Computed values

| compound | symmetry | functional | remark | net magnetic moment [μB per atom] | observed |
|---|---|---|---|---|---|
| Cr2GaC | P63/mmc | DFT (r2SCAN) | - | 0.0 | - |
| BiCd2SbO6 | R3 | r2SCANh | - | 0.0 | - |
| I3LiZn | Cmc21, No. 36 | HSE06+D3 | - | 0.0 | - |
| CoCu5Sc6 | Immm, No. 71 | r2SCAN+rVV10 | - | 0.0 | - |
| O5Sb2Se | Aem2, No. 39 | r2SCAN+rVV10 | - | 0.0 | - |
| Bi2Pd6Sn | I4mm, No. 107 | DFT (r2SCAN) | - | 0.0 | - |
| magnesium orthotellurate (Mg3TeO6) | R-3, No. 148 | r2SCAN+rVV10 | - | 0.0 | - |
| La2Mg2Sb3 | C2/m, No. 12 | r2SCAN+rVV10 | the magnetic order is undecided | 0.0 | - |
| Ir7La23Mg4 | P63mc, No. 186 | DFT (r2SCAN) | the magnetic order is undecided | 0.0 | - |
| RbBiO2 | C2/c | DFT (r2SCAN) | - | 0.0 | - |
| N3PSi | Cc, No. 9 | r2SCAN+rVV10 | - | 0.0 | - |
| olivine cobalt(II) orthosilicate | - | DFT (r2SCAN) | the magnetic order is undecided | 0.0 | - |
| CaLu2O4 | Pnma, No. 62 | DFT-PBEsol | - | 0.0 | - |
| Sr3Zn | P4/mmm, No. 123 | r2SCAN+rVV10 | - | 0.0 | - |
| LiO4Sc3 | Pm-3m, No. 221 | DFT (r2SCAN) | - | 0.0 | - |
| Ga8P8Se31S | P1 | optB86b-vdW | - | 0.0 | - |
| palladium(II,IV) fluoride (PdF3) | P321, No. 150 | DFT (r2SCAN) | - | 0.1 | PdF3 (LiSbF6 type, R-3): saturation moment per atom = 0.225 μB (4.2 K, magnetization vs 1/H) |
| niobium disulphide (NbS2) | P-6m2, No. 187 | rev-vdW-DF2 | - | 0.0 | - |
| F6MgPd | R-3, No. 148 | PBE0 | - | 0.0 | - |
| Ag3In2 | P-3m1, No. 164 | DFT (r2SCAN) | - | 0.0 | - |
| Li3Ag3Sn | P63/m | r2SCAN+rVV10 | - | 0.0 | - |
| Sb4Se4Sn | P-3m1, No. 164 | optB88-vdW | - | 0.0 | - |
| Ni7Pt4 | P-1, No. 2 | DFT (r2SCAN) | - | 0.6 | - |
| Li2CdSnTe4 | I-4 | HSE06+D3 | - | 0.0 | - |